First-principles data

rev-vdW-DF2//r²SCAN+rVV10 gives the reaction Al(CH3COO)* + 2 F* → AlF2(CH3COO)(g) at the added Al atom (originally bonded to 5 F) on α-AlF3(01-12) with one extra AlF3 formula unit (1.92 nm^2 surface supercell) (remark: not checked against measurements; a state may be metastable) an etch product desorption energy of 2.91 eV.
r²SCAN+rVV10 gives the reaction Zr(OCH3)2* + 2 F* → Zr vacancy + ZrF2(OCH3)2(g) at a top Zr atom (originally bonded to 6 F) on amorphous ZrF4 (1.39 nm² cell) (remark: not checked against measurements; one site of one small amorphous model) an etch product desorption energy of 3.56 eV.